Calculated properties

r2SCAN+D3(BJ) gives Br in C2/m, #12 (P = 6 GPa) a longest distance from Br to its first shell of neighbours of 2.340 Å and a change in volume of -24.27 %.